crystal	system	theory	electronic DOS in a window of about ±0.2 eV centered on the Fermi energy [states/eV per atom]
BaZn2Sn2	(100) thin film, approximately 7 Å thick, with Na on the outermost Ba sites	WC	0.454